formula & symmetry & theory & result \\
\hline
Ni$_{5}$SrSi$_{3}$ & Cmcm, orthorhombic & DFT-r2SCAN & abs. cross section per particle volume (small sphere in water, 400–700 nm) 22 μm²/μm³; abs. cross section per particle volume (small sphere in water, 700–1350 nm) 5.1 μm²/μm³ \\
Ag$_{5}$PdMg$_{6}$ & P2/m, monoclinic & DFT-r2SCAN & per-atom electron population of the occupied Pd(4d) states 9.7; centroid of the occupied Pd 4d PDOS (E$_{F}$ = 0) -3.03 eV; per-atom electron population of the occupied Ag(4d) states 9.9; centroid of the occupied Ag 4d PDOS (E$_{F}$ = 0) -5.38 eV \\
Li5Ni3Co2O10 & P-1 & r²SCAN+U & electron effective mass m$_{e}$* at 21° to [110] 1.1 mₑ; electron effective mass m$_{e}$* at 8° to [101] 5.2 mₑ \\
Zr5Zn2 & C2/c & DFT-r2SCAN & per-atom electron population of the occupied Zr(4d) states 3.3; centroid of the occupied Zr 4d PDOS (E$_{F}$ = 0) -1.52 eV; per-atom electron population of the occupied Zn(3d) states 9.9; centroid of the occupied Zn 3d PDOS (E$_{F}$ = 0) -7.17 eV \\
NpIn$_{2}$Cl$_{6}$ & P4$_{2}$/mnm, tetragonal & r²SCAN+rVV10 & computed smallest direct gap 0.91 eV; computed band gap including spin-orbit coupling 0.87 eV \\
Pt$_{3}$RhLa$_{4}$ & Pmm2, orthorhombic & DFT-r2SCAN & V$_{zz}$ at the Rh nucleus -3.90 ×10²¹ V/m²; EFG asymmetry parameter η at the Rh site 0.01 \\
MoGaO$_{4}$ & I4$_{1}$md, tetragonal & r²SCAN+U & conduction-band effective mass parallel to the ab plane 3.2 mₑ; conduction-band effective mass along c 4.8 mₑ \\
Ga$_{3}$Au$_{5}$La & Cmcm, orthorhombic & DFT-r2SCAN & density of states at the Fermi level with spin-orbit coupling 0.33 per eV per atom \\
Ag$_{3}$OF & P2$_{1}$/c, monoclinic & DFT-r2SCAN & distance between the nearest silver and oxygen atoms 2.09 Å; distance between the nearest silver and fluorine atoms 2.26 Å \\
CeBS3 & Pna21 & DFT-HSE06 & computed E$_{gap}$ 3.34 eV \\
Na$_4$ScNp$_3$S$_8$ & R-3m, rhombohedral & DFT-r2SCAN & distance between the nearest scandium and sulfur atoms 2.66 Å; distance between the nearest neptunium and sulfur atoms 2.79 Å; distance between the nearest sodium and sulfur atoms 2.90 Å \\
Ag$_{3}$YF$_{7}$ & Cm, monoclinic & DFT-r2SCAN & Ag 4d projected DOS at the Fermi level (states/eV per Ag atom) 1.17; Y 4d projected DOS at the Fermi level (states/eV per Y atom) 0.024; F 2p projected DOS at the Fermi level (states/eV per F atom) 0.21 \\
Zr3Pd4Bi4 & Pm & DFT-r2SCAN & mean net atomic charge of Zr from Bader analysis 1.52 e; mean net atomic charge of Pd from Bader analysis -0.82 e; mean net atomic charge of Bi from Bader analysis -0.32 e \\
CrAgOF$_{4}$ & P$\bar{1}$, triclinic & DFT-HSE06 & computed spin-resolved band gap (one channel) 5.52 eV \\
CrPb$_{2}$SrCl$_{8}$ & P2/m, monoclinic & r²SCAN+U+rVV10 & net magnetic moment μ 0.00 μ_B/atom \\
Au$_{6}$CuNi & I4/mmm, tetragonal & DFT-r2SCAN & CIE 1976 lightness 85; a* (CIELAB colour) 2; CIELAB b* 8; CIELAB chroma C* 9 \\
C$_{12}$H$_{14}$N$_{4}$S$_{2}$ & P$\bar{1}$, triclinic & r²SCAN+rVV10 shifted to the HSE06 gap & photon energy at which the direct absorption coefficient reaches 1 μm⁻¹ 3.91 eV; computed excess of the optical onset over the energy gap 0.10 eV; photon energy at which the direct absorption coefficient reaches 10 μm⁻¹ 4.64 eV; direct optical absorption coefficient α at λ = 589 nm 0.00 per μm; ideal solar cell efficiency for a 0.5 μm thick absorber with direct absorption only 0.1 % \\
ScZrIn6 & P4/mmm & DFT-r2SCAN & V$_{zz}$ at the Sc nucleus 0.46 ×10²¹ V/m²; EFG asymmetry parameter η at the Sc site 0.00; abs(C$_{Q}$) for Sc 2.46 MHz; highest nuclear quadrupole resonance frequency of scandium 0.527 MHz; V$_{zz}$ at the Zr nucleus -1.05 ×10²¹ V/m²; EFG asymmetry parameter η at the Zr site 0.00 \\
RhNi$_{3}$Mg$_{2}$ & P6$_{3}$/mmc, hexagonal & DFT-r2SCAN & Re ε$_{r}$ at 633 nm wavelength -5.7; imaginary dielectric function ε$_{2}$(633 nm) 22 \\
BiSn$_{2}$In$_{5}$ & Pbam, orthorhombic & DFT-r2SCAN & bare Drude plasma energy 5.10 eV; lowest principal unscreened plasma frequency 3.90 eV; lowest plasmon frequency 11.78 eV; quasi-static Q$_{LSPR}$ (−ε$_{1}$/ε$_{2}$) at 633 nm 0.80; solar absorptance α$_{s}$ (opaque) 22 %; visible light transmittance of a 10 nm film 14 % \\
SnIn$_{2}$Pd$_{2}$RhY$_{3}$ & Amm2, orthorhombic & DFT-r2SCAN & enthalpy of formation -0.91 eV per atom \\
FeCo$_{3}$Se$_{4}$ & Cm, monoclinic & DFT-r2SCAN & g(E$_{F}$) 0.092 per eV per atom \\
LiInP2Se6 & C2 & r²SCAN+rVV10 & average electron effective mass 0.28 mₑ \\
Sn$_{2}$Zn$_{3}$Ru$_{2}$ & Pnma, orthorhombic & DFT-r2SCAN & ρλ along the worst axis 117 ×10⁻¹⁶ Ω m² \\
ZnCuLaCa & F$\bar{4}$3m, cubic & DFT-r2SCAN & abs. cross section per particle volume (small sphere in water, 400–700 nm) 28 μm²/μm³; abs. cross section per particle volume (small sphere in water, 700–1350 nm) 8.1 μm²/μm³ \\
CrPd12Zn3 & P4/mmm & DFT-r2SCAN & mean atoms-in-molecules (AIM) basin volume for Cr 10.6 Å^3; mean atoms-in-molecules (AIM) basin volume for Pd 15.7 Å^3; mean atoms-in-molecules (AIM) basin volume for Zn 11.2 Å^3 \\
MgAgF$_{4}$ & P2$_{1}$/c, monoclinic & DFT-r2SCAN & largest on-site spin moment (sphere-integrated) 0.57 μB; stabilization energy of the best altermagnetic state over the best competing magnetic state -1.6 meV per magnetic atom \\
FeMgGe & Pnma, orthorhombic & DFT-r2SCAN & ρλ along the worst axis 51.4 ×10⁻¹⁶ Ω m² \\
TiCa$_{2}$O$_{4}$ & Pnma, orthorhombic & DFT-HSE06 & computed smallest direct gap 6.00 eV; computed band gap including spin-orbit coupling 5.83 eV \\
Pd$_{2}$TaSe$_{3}$ & P2$_{1}$/m, monoclinic & r²SCAN+rVV10 & abs. cross section per particle volume (small sphere in water, 400–700 nm) 11 μm²/μm³; abs. cross section per particle volume (small sphere in water, 700–1350 nm) 6.0 μm²/μm³ \\
InAuAg$_{2}$Sr & Imm2, orthorhombic & DFT-r2SCAN & second-order elastic constant C$_{11}$ 68.8 GPa; second-order elastic constant C$_{12}$ 53.3 GPa; second-order elastic constant C$_{13}$ 55.8 GPa; second-order elastic constant C$_{22}$ 73.2 GPa; second-order elastic constant C$_{23}$ 57.9 GPa; second-order elastic constant C$_{33}$ 99.1 GPa \\
BiB$_{3}$F$_{12}$ & P6$_{3}$/m, hexagonal & DFT-r2SCAN & distance between the nearest boron and fluorine atoms 1.33 Å; distance between the nearest bismuth and fluorine atoms 2.39 Å \\